Calculated properties

InGa<sub>6</sub> in P4/nbm
functional: r2SCAN
density of states at the Fermi energy: 0.43 per eV per atom

Pt<sub>5</sub>ZnAs in P4/mmm
functional: r2SCAN
density of states at the Fermi energy: 0.46 per eV per atom

V<sub>3</sub>Ni<sub>2</sub>Rh<sub>3</sub> in Pmmm
functional: r2SCAN
density of states at the Fermi energy: 0.75 per eV per atom

Ca<sub>5</sub>Ga<sub>2</sub>Sn<sub>5</sub> in C2/m
functional: r2SCAN
density of states at the Fermi energy: 0.43 per eV per atom

Mg<sub>3</sub>Au<sub>2</sub>Sn in P4/mmm
functional: r2SCAN
density of states at the Fermi energy: 0.30 per eV per atom

Nb12PtAu3 in Pmmm
functional: r2SCAN
density of states at the Fermi energy: 1.46 per eV per atom

Cs<sub>4</sub>AuSe in I4<sub>1</sub>/amd
functional: r2SCAN
density of states at the Fermi energy: 0.48 per eV per atom

TaTeSe in P2<sub>1</sub>/m
functional: r2SCAN+rVV10
density of states at the Fermi energy: 0.52 per eV per atom

Hf<sub>3</sub>Zr<sub>2</sub>Rh<sub>2</sub> in C2/m
functional: r2SCAN
density of states at the Fermi energy: 0.96 per eV per atom

Ca<sub>5</sub>Ag<sub>2</sub>In in I4/mcm
functional: r2SCAN
density of states at the Fermi energy: 0.57 per eV per atom

Ba2Pd3PtIn4 in P-4m2
functional: r2SCAN
density of states at the Fermi energy: 0.53 per eV per atom

Ca<sub>5</sub>Pt<sub>2</sub>Au<sub>2</sub> in Cmce
functional: r2SCAN
density of states at the Fermi energy: 0.47 per eV per atom